Within r2SCAN, Ti₂Fe₃Sn (P3̄m1) is found to have a volume of 14.5 Å³/atom. Hf5TaC4 (C2/m) was studied in r2SCAN, where its formation energy per atom equals -0.82 eV per atom.